Simulation summary

Calculations on L12 Mg<sub>3</sub>In (No. 221) with r²SCAN yield a ΔH<sub>f</sub> of -0.11 eV atom⁻¹.
With r²SCAN+rVV10, we obtain for Cs2PaBr5Cl (I4mm) a magnitude of the Pa spin magnetic moment with spin-orbit coupling of 0.86 μ_B and a spin contribution to the total magnetic moment with SOC of 0.94 μB per formula unit.
Calculations on CaNi6In6 (Immm) with r²SCAN yield a V/N of 16.4 Å^3/atom.
Calculations on the V-Mo-Ni compound VMoNi<sub>2</sub> (No. 123) with r²SCAN yield a real dielectric function ε<sub>1</sub>(633 nm) of -3.7 and an imaginary permittivity ε″ at 633 nm of 29.
Calculations on the Ca-Cu-Ga compound Ca<sub>3</sub>Cu<sub>2</sub>Ga<sub>9</sub> (No. 71) with r²SCAN yield a mean Bader effective charge Q<sub>B</sub> of Ca of 1.34 e, a mean Bader effective charge Q<sub>B</sub> of Cu of -0.27 e and a mean Bader effective charge Q<sub>B</sub> of Ga of -0.39 e.
Calculations on chromium titanium telluride (Cr<sub>4</sub>TiTe<sub>8</sub>) (No. 164) with HSE yield a theoretical E<sub>gap</sub> of 0.00 eV.
With r²SCAN, we obtain for dysprosium rhodium germanide (DyRhGe) (No. 62) a B<sub>0</sub> of 130 GPa.
Calculations on potassium sodium sulfide (KNaS<sub>2</sub>) (No. 189) with r²SCAN+rVV10 yield an energy offset between the first and second valence bands of 0.00 eV.
With r²SCAN, we obtain for Ti2Mn2RhIrGe2 (P-4m2) a d<sub>NN</sub>(Mn–Ge) of 2.57 Å, a d<sub>NN</sub>(Rh–Ge) of 2.57 Å, a d<sub>NN</sub>(Ti–Ir) of 2.58 Å and a d<sub>NN</sub>(Ti–Mn) of 2.58 Å.
With HSE, we obtain for calcium lead cobalt chloride (Ca<sub>2</sub>PbCoCl<sub>8</sub>) (No. 10) a theoretical direct band gap of 3.87 eV and a theoretical E<sub>g</sub> (with SOC) of 3.83 eV.
Calculations on CsCuScCl5 (C2/c) with r²SCAN+rVV10 yield an electron band mass of 1.90 m₀.
Calculations on the Zr-Ni-In compound ZrNi<sub>15</sub>In<sub>4</sub> (No. 123) with r²SCAN yield a m(Zr) of -0.04 μ_B.